Simulation summary

Formula & Symmetry & Theory & Result \\
\hline
AgTi$_{3}$Se$_{6}$ & R$\bar{3}$, No. 148 & r2SCAN meta-GGA & nearest neighbours (Ti–Se) 2.56 Å; nearest neighbours (Ag–Se) 2.78 Å \\
NiMnN2 & I-42d & r2SCAN meta-GGA & nearest neighbours (Mn–N) 1.84 Å; nearest neighbours (Ni–N) 1.92 Å \\
Y$_{5}$Pt$_{6}$ & Cmmm, No. 65 & r2SCAN meta-GGA & nearest neighbours (Pt–Pt) 2.56 Å; nearest neighbours (Y–Pt) 2.89 Å \\
Y$_{5}$Si$_{2}$Te$_{2}$ & Cmce, No. 64 & r2SCAN+rVV10 & nearest neighbours (Si–Si) 2.90 Å; nearest neighbours (Y–Si) 2.92 Å; nearest neighbours (Y–Te) 3.12 Å \\
Y$_{2}$Ir$_{4}$AlSn$_{3}$ & P$\bar{4}$m2, No. 115 & r2SCAN meta-GGA & nearest neighbours (Ir–Sn) 2.57 Å; nearest neighbours (Ir–Al) 2.59 Å; nearest neighbours (Y–Sn) 3.29 Å \\
ordered ZnGa$_{2.5}$Al$_{0.5}$ & Immm, No. 71 & r2SCAN meta-GGA & nearest neighbours (Ga–Ga) 2.84 Å; nearest neighbours (Zn–Al) 2.84 Å; nearest neighbours (Zn–Ga) 2.84 Å \\
Pd$_{6}$Au$_{3}$Te & P2$_{1}$/m, No. 11 & r2SCAN meta-GGA & nearest neighbours (Pd–Te) 2.61 Å; nearest neighbours (Pd–Pd) 2.74 Å; nearest neighbours (Pd–Au) 2.77 Å \\
MgMnO$_{2}$ & Fd$\bar{3}$m, No. 227 & r2SCAN+U & nearest neighbours (Mg–O) 2.12 Å; nearest neighbours (Mn–O) 2.21 Å \\
PdAlPaO$_{6}$ & P312, No. 149 & r2SCAN meta-GGA & nearest neighbours (Al–O) 1.90 Å; nearest neighbours (Pd–O) 1.99 Å; nearest neighbours (Pa–O) 2.20 Å \\
Rb2CdNp2Se6 & C2/m & r2SCAN+rVV10 & nearest neighbours (Np–Se) 2.83 Å; nearest neighbours (Cd–Se) 2.84 Å; nearest neighbours (Rb–Se) 3.41 Å \\
Cu$_{3}$Co$_{4}$O$_{12}$ & Im$\bar{3}$, No. 204 & r2SCAN+U & nearest neighbours (Cu–O) 1.81 Å; nearest neighbours (Co–O) 1.87 Å \\
RbBaVF$_{6}$ & P3m1, No. 156 & r2SCAN+U & nearest neighbours (V–F) 1.94 Å; nearest neighbours (Ba–F) 2.79 Å; nearest neighbours (Rb–F) 2.86 Å \\
Li4CaCu3F12 & Im-3 & r2SCAN meta-GGA & nearest neighbours (Cu–F) 1.90 Å; nearest neighbours (Li–F) 1.96 Å; nearest neighbours (Ca–F) 2.57 Å \\
CaY$_{3}$Rh$_{8}$ & R3m, No. 160 & r2SCAN meta-GGA & nearest neighbours (Rh–Rh) 2.64 Å; nearest neighbours (Y–Rh) 3.07 Å; nearest neighbours (Ca–Rh) 3.11 Å \\
CaThH$_{4}$ & P4/mmm, No. 123 & r2SCAN meta-GGA & nearest neighbours (Th–H) 2.34 Å; nearest neighbours (Ca–H) 2.35 Å \\
MnTcBr$_{6}$ & P$\bar{3}$1m, No. 162 & r2SCAN+U+rVV10 & nearest neighbours (Tc–Br) 2.53 Å; nearest neighbours (Mn–Br) 2.66 Å \\